DFT results

At the RPBE//rev-vdW-DF2 level, O2_ads → 2 O_ads on Ru(0001) (C2H5 precoverage = 5.9 nm⁻²) (1.02 nm² surface supercell) (remark: not checked against measurements; an adsorbed state may be short-lived) shows a reaction energy (each species adsorbed separately) of -3.84 eV.